First-principles data

We ran PBEsol at r²SCAN's lattice on an interstitial H atom in cubic BN (charge -1, C3v symmetry) and found that its bond length r(H–B) in the defect centre is 1.248 angstrom.